DFT results

## Cu4Ni in P42/m, pressurized to 4 GPa
EAM (force field) results
mean atomic volume: 11.4 Å³/atom